We ran PBEsol on Ca2InCuP2 (P-6m2, no. 187) and found that its density of states N(E) averaged over approximately EF ± 0.2 eV is 0.466 states/eV per atom.